Computed values

Crystal	Space group	System	Method	Remark	CBM effective mass [mₑ]
Ca2Cs4Cl4IBr3	Amm2, orthorhombic	under uniaxial strain of -0.5% in the [010] direction	LDA	-	0.35
Ga2AgPSe2	I-4m2, tetragonal	-	TASK	-	0.15
InScC3N6	Cm, monoclinic	-	vdW-DF-cx	-	1.24
C18H10S4	P-1, triclinic	-	r2SCAN+D3(BJ)	-	0.78
carbon bisulfide	Pbcn, orthorhombic	-	r2SCAN+D3(BJ)	doubtful	1.38
indium orthovanadate-III	-	+3% biaxial strain parallel to (001)	PBEsol	-	1.99
Be3Cd2S5	I-4m2, tetragonal	-	PBEsol	-	0.25
cubic potassium hexabromotellurate(IV)	Fm-3m, cubic	under uniaxial strain of -3% in the [001] direction	HSE06	-	0.40